Calculated properties

SrTi2HfO6 in R32 by r2SCAN → DOS within ~0.2 eV of E_F 0.292 states/eV per atom, spin polarisation in the vicinity of the Fermi level 85.79 %, largest single-site spin moment (m_max) 0.589 Bohr magnetons
CuNi in P4/mmm by PBE → DOS within ~0.2 eV of E_F 0.912 states/eV per atom, spin polarisation in the vicinity of the Fermi level -58.60 %, largest single-site spin moment (m_max) 0.617 Bohr magnetons
B2 AuCd in Pm-3m by revPBE → DOS within ~0.2 eV of E_F 0.248 states/eV per atom, average band velocity magnitude at E_F 15.38 10⁵ m/s
PbSiGe2 in P-4m2, +1.5% shear strain between [100] and [001] by PBE → DOS within ~0.2 eV of E_F 0.086 states/eV per atom
CsCl-type RuSi in Pm-3m by LDA (remark: doubtful) → DOS within ~0.2 eV of E_F 0.126 states/eV per atom
Ni3Cu3Sn2 in R3m, under 6 GPa by LDA → DOS within ~0.2 eV of E_F 0.432 states/eV per atom
PdAuSn2 in P-3m1, +1.5% uniaxial strain along [0001] by rSCAN → DOS within ~0.2 eV of E_F 0.344 states/eV per atom, average band velocity magnitude at E_F 9.701 10⁵ m/s
Ag4GeSiSb4 in Amm2 by PBEsol → DOS within ~0.2 eV of E_F 0.341 states/eV per atom
NbW2 in Fmmm by PBE → DOS within ~0.2 eV of E_F 0.454 states/eV per atom, average band velocity magnitude at E_F 8.013 10⁵ m/s
SrNi2Ag3 in P6/mmm, +1% biaxial strain in the (0001) plane by LDA (remark: doubtful) → DOS within ~0.2 eV of E_F 0.569 states/eV per atom
Ni4GeSi3 in Amm2, +0.75% biaxial strain in the (001) plane by LDA → DOS within ~0.2 eV of E_F 0.278 states/eV per atom, total energy per atom referenced to zero strain 1.249 meV per atom, average in-plane stress (σ_xx + σ_yy)/2 (tensile > 0) 2.362 GPa
TlGaSTe in Fmmm by r2SCAN → DOS within ~0.2 eV of E_F 0.201 states/eV per atom
RuNiCoAl2 in I4mm by WC → DOS within ~0.2 eV of E_F 0.757 states/eV per atom, spin polarisation in the vicinity of the Fermi level -51.28 %, largest single-site spin moment (m_max) 1.737 Bohr magnetons
TiMoN2 in P-6m2 by r²SCAN+D3(BJ)+SOC → DOS within ~0.2 eV of E_F 0.550 states/eV per atom, average band velocity magnitude at E_F 2.471 10⁵ m/s
GaPb3 in P63/mmc, (0001) plane strained biaxially by +3% by SCAN → DOS within ~0.2 eV of E_F 0.570 states/eV per atom, average in-plane stress (σ_xx + σ_yy)/2 (tensile > 0) 1.817 GPa
CdSnSeTe in P3m1, with the lattice vectors of CdZnSeTe by PBE → DOS within ~0.2 eV of E_F 0.171 states/eV per atom, average band velocity magnitude at E_F 4.666 10⁵ m/s
Au2In in P63/mmc by r2SCAN → DOS within ~0.2 eV of E_F 0.250 states/eV per atom
Zr2S3Te in P3m1, biaxially strained by +3% in the (0001) plane, cell otherwise fixed by PBE+rVV10L → DOS within ~0.2 eV of E_F 0.447 states/eV per atom
Pb3GeSn2 in P3m1, under 6 GPa by optB86b-vdW → DOS within ~0.2 eV of E_F 0.160 states/eV per atom
CsCl-type AlCo by WC (remark: doubtful: the average over energy may be far from the value at the Fermi level itself, and can even change the other way) → DOS within ~0.2 eV of E_F 0.505 states/eV per atom
Be3Ga in P-6m2 by PBE → DOS within ~0.2 eV of E_F 0.203 states/eV per atom
Mo3GeSi5 in Cm by AM05 → DOS within ~0.2 eV of E_F 0.092 states/eV per atom
WHfTe4 in P3m1, at 6 GPa by rev-vdW-DF2 → DOS within ~0.2 eV of E_F 0.371 states/eV per atom
LaPt5 in P6/mmm, -0.8% [1-100] uniaxial strain by optB88-vdW (remark: doubtful) → DOS within ~0.2 eV of E_F 0.750 states/eV per atom
cubic rhenium trioxide in Pm-3m, biaxially strained by +1.5% in the (110) plane, cell otherwise fixed by PW91 (remark: doubtful) → DOS within ~0.2 eV of E_F 0.232 states/eV per atom
GaAl2N2Sb in P3m1 by PBEsol+SOC (remark: doubtful) → DOS within ~0.2 eV of E_F 0.182 states/eV per atom
NbTi3Si2Ge2 in Pmmm, -1% [001] uniaxial strain by PBEsol → DOS within ~0.2 eV of E_F 0.606 states/eV per atom, total energy per atom referenced to zero strain 0.600 meV per atom, σ (uniaxial, tension positive) -1.329 GPa
double perovskite strontium copper tungstate, +3% [100] uniaxial strain, lateral dimensions fixed by PBE (remark: doubtful) → DOS within ~0.2 eV of E_F 0.121 states/eV per atom, spin polarisation in the vicinity of the Fermi level -72.40 %
SiSn in Fm-3m by r2SCAN → DOS within ~0.2 eV of E_F 0.501 states/eV per atom, average band velocity magnitude at E_F 13.10 10⁵ m/s
VFe2Co in P4/mmm, +1.5% [100] uniaxial strain by r2SCAN (remark: doubtful) → DOS within ~0.2 eV of E_F 0.699 states/eV per atom, average band velocity magnitude at E_F 3.266 10⁵ m/s, spin polarisation in the vicinity of the Fermi level -21.80 %, largest single-site spin moment (m_max) 2.535 Bohr magnetons
TaMoS2Se2, ultrathin sheet by MS2 → DOS within ~0.2 eV of E_F 0.464 states/eV per atom
Cu2OSe in R-3m by PBEsol → DOS within ~0.2 eV of E_F 0.426 states/eV per atom, average band velocity magnitude at E_F 5.443 10⁵ m/s